Within rev-vdW-DF2, antiparallel bilayer HfSe₂ halfway between the AbC AcB and AbC BaC stackings (sites labeled bottom to top, uppercase for anions, carriers induced equally by top and bottom gates, Fermi-Dirac occupations at 300 K, frozen geometry) (remark: not checked against measurements) is found to have an electronic free energy relative to AbC AcB stacking with 3×10¹³ holes per cm² of 12.80 meV per unit cell, an electronic free energy relative to AbC AcB stacking with 1×10¹³ holes per cm² of 13.07 meV per unit cell, an electronic free energy relative to AbC AcB stacking with 0.3×10¹³ holes per cm² of 13.09 meV per unit cell, an electronic free energy relative to AbC AcB stacking with no carriers of 13.10 meV per unit cell, an electronic free energy relative to AbC AcB stacking with 0.3×10¹³ electrons per cm² of 13.13 meV per unit cell and an electronic free energy relative to AbC AcB stacking with 1×10¹³ electrons per cm² of 13.13 meV per unit cell.
antiparallel bilayer SnS₂ halfway between the AbC AcB and AbC BaC stackings (sites labeled bottom to top, uppercase for anions, carriers induced equally by top and bottom gates, Fermi-Dirac occupations at 300 K, frozen geometry) was studied in rev-vdW-DF2 with spin-orbit coupling (remark: not checked against measurements), where its electronic free energy relative to AbC AcB stacking with 3×10¹³ holes per cm² equals 19.20 meV per unit cell, its electronic free energy relative to AbC AcB stacking with 1×10¹³ holes per cm² equals 19.31 meV per unit cell, its electronic free energy relative to AbC AcB stacking with 0.3×10¹³ holes per cm² equals 19.27 meV per unit cell, its electronic free energy relative to AbC AcB stacking with no carriers equals 19.25 meV per unit cell, its electronic free energy relative to AbC AcB stacking with 0.3×10¹³ electrons per cm² equals 18.96 meV per unit cell and its electronic free energy relative to AbC AcB stacking with 1×10¹³ electrons per cm² equals 18.37 meV per unit cell.